DFT results

At the HSE06 hybrid DFT level, Pm replacing Ca in CaLu₂O₄ [Pnma, orthorhombic] (remark: 4f levels left out) shows a (+/0) thermodynamic transition level above the valence band edge of 4.91 eV, a (+/0) thermodynamic transition level below the conduction band edge of 0.43 eV, a (0/−) thermodynamic transition level above the valence band edge of 5.15 eV and a (0/−) thermodynamic transition level below the conduction band edge of 0.20 eV.